Simulation summary

| formula | symmetry | theory | result |
|---|---|---|---|
| monoclinic Co1 S6 V2 | C2/m | r²SCAN+rVV10 | cell volume per atom 17 A^3/atom |
| monoclinic Bi2 S6 Sn3 | C2/m | r²SCAN+rVV10 | effective hole mass along a direction 7° from the a axis 0.19 m_e; hole effective mass along b 0.21 m_e; hole effective mass m_h* at 7° from the (001) normal 0.54 m_e |
| orthorhombic LiZn(CO₃)(OH) | Pmn2₁ | HSE | calculated band gap E_g 5.9 eV |
| triclinic Cr1 Cu1 Mn2 O6 | P1 | HSE | calculated E_g^dir 1.42 eV |
| tetragonal Au1 I4 Rb5 | I4/mmm | r²SCAN+SOC | r2SCAN band gap with spin-orbit coupling 3.25 eV |
| trigonal CsCm₂Br₆ | P3̄1m | r²SCAN+rVV10 shifted to the HSE06 gap | n_o(589 nm) 1.74; refractive index n in the crystallographic c direction at λ = 589 nm 1.90 |
| Cs3Cd2Br3Cl4 | Immm | r²SCAN+rVV10 | effective mass of electrons 0.45 m_e |
| Mo5Sb4 | I4/m | r²SCAN | CIE 1976 lightness 75; a* value -1; CIELAB b* -3; C* 3 |
| triclinic Al3 Ca8 | P1̄ | r²SCAN | modulus of elasticity in shear 20.0 GPa; E-modulus 48.4 GPa; Poisson's ratio 0.21; crystallographic density D_x 1.89 g cm⁻³; K 27.9 GPa; universal anisotropy index (5G_V/G_R + K_V/K_R − 6) 0.17 |
| Sr2TaNb4O9 | P4/mmm | r²SCAN | density of states at the Fermi level 0.14 per eV per atom |
| monoclinic Cl6 Cr1 Rb1 Tl2 | P2₁/c | r²SCAN+U+rVV10 | valence band edge splitting ΔE_v between spin channels 0.15 eV; opposite-spin conduction band edge above the CBM 1.18 eV |
| monoclinic C₁₆H₂₀O₂P₂ | P2₁/c | r²SCAN+rVV10 | enthalpy of formation -0.1 eV/atom |